A (112̄0) slab of Ti₃NiS₆ (titanium nickel sulfide) in #148 (5.8 Å film) was studied in r²SCAN+rVV10, where its electron affinity χ equals 5.15 eV.